Crystal	Case	Method	Remark	¹⁷O NMR quadrupolar coupling parameter C_Q [MHz]
InGaZnO₄ in the amorphous state	O atom (bonded to 2 In and 2 Zn; 3.56 Å from the defect) at an O vacancy holding two H (charge +2; as one H on metal and a hydroxyl; the missing O was bonded to 3 In and 1 Zn; nearest metals Zn at 1.7 Å, In at 2.2 Å, In at 2.3 Å, In at 2.5 Å and Zn at 3.0 Å)	LAK on r2SCAN geometries	such values missed their lab check; a learned potential made the glass	-2.29
amorphous 1:3:2 indium-gallium-zinc oxide	O atom (bonded to 2 Ga and 1 Zn at 1.85 to 2.05 Å), quenched sample no. 3, free of defects	r2SCAN with semicore states	such values missed their lab check; a learned potential made the glass	3.81